Computed values

Crystal	System	Method	Remark	Out-of-plane electric field in the film (negative if it opposes the polarization) [MV/cm]
hexagonal wurtzite Al₀.₈₆Sc₀.₁₄N(0001) slab between the N-terminated (111) surfaces of two NbN electrodes shorted together	thickness: 8 cation planes, alloy ordering: zigzag chains of the minority cation, electrodes: B1 NbN strained to the film, domain state: single	TASK on r2SCAN+rVV10 geometries	not checked against measurements; an electrode reconstructed; an interface reacted	-3.3
ferroelectric o-phase (Pca21) ZrO₂ (111) layer between two grounded Ru (0001) contacts	6 cation planes thick, hcp Ru strained to fit the film, abrupt single-domain model, polarization counted from cubic fluorite, with 1/2 F added for each outermost cation at its top interface, polarized away from the top interface	TASK on r2SCAN+rVV10 geometries	not checked against measurements	1.9
ferroelectric o-phase (Pca21) Hf₀.₅Zr₀.₅O₂ (001) layer between two grounded W (110) contacts	8-cation-plane ordered-alloy film, bcc W electrodes strained to the film's in-plane lattice, abrupt monodomain model, P referenced to cubic fluorite, top electrode's interfacial plane replaced by Ru, polarization directed toward the top interface	RPBE on r2SCAN+rVV10 geometries	not checked against measurements; an electrode reconstructed	4.7
TaC/o-ZrO₂/TaC stack in short circuit ((001)-oriented Pca2_1 film, C-terminated (111) electrodes)	8 cation layers, rock-salt TaC strained to match the film, abrupt interfaces, single domain, polarization referenced to cubic fluorite	r2SCAN+rVV10	not checked against measurements; an electrode reconstructed	1.9